Simulation summary

- orthorhombic InNpO<sub>4</sub> [Cmmm]: r²SCAN minimum neptunium–oxygen bond distance d<sub>min</sub> 2.05 Å, minimum indium–oxygen bond distance d<sub>min</sub> 2.12 Å